Calculated properties

We ran PBE+D3(BJ) on monoclinic Al2 In4 P5 Sb1 (Pm, No. 6) (under uniaxial strain of -4.5% in the [001] direction, other dimensions fixed) and found that its conduction-band effective mass is 0.13 m_0.
We ran DFT-LDA on trigonal cadmium zinc sulfide (Cd3ZnS4) (P3m1, No. 156) and found that its conduction-band effective mass is 0.13 m_0.
Measurements on unstrained InGaZnO4 (amorphous) find an electron mass of 0.34 m_e. When InGaZnO4 (R3m) (+3% uniaxial strain along [0001]) is calculated with DFT (PBEsol), the conduction-band effective mass is 0.18 m_0.
When tetragonal barium zirconium tin oxide (Ba2ZrSnO6) (P4/mmm, No. 123) (ε_biax = +0.5% in the (001) plane) is calculated with DFT (PBEsol), the conduction-band effective mass is 0.31 m_0.
We ran DFT (PBEsol) on rhombohedral barium iron titanium oxide (BaFe2TiO6) (R3, No. 146) (under uniaxial strain of +2% in the [0001] direction) (remark: doubtful) and found that its conduction-band effective mass is 4.97 m_0.
When orthorhombic Al1 As1 In1 P1 (Pmm2, No. 25) (applied [100]–[001] shear of +3%) is calculated with rSCAN, the conduction-band effective mass is 0.30 m_0.
Experiment gives O2 Si1 (amorphous) an electron mass of 0.5 m_e (film, tunnelling effective mass, thermally grown thin oxide, Fowler-Nordheim tunnelling). We ran DFT (PBEsol) on monoclinic O2 Si1 (C2/c, No. 15) (under uniaxial strain of -1.5% in the [010] direction) and found that its conduction-band effective mass is 0.54 m_0.
We ran r2SCAN meta-GGA on cubic cadmium zinc indium oxide (CdZnIn4O8) (F-43m, No. 216) and found that its conduction-band effective mass is 0.20 m_0.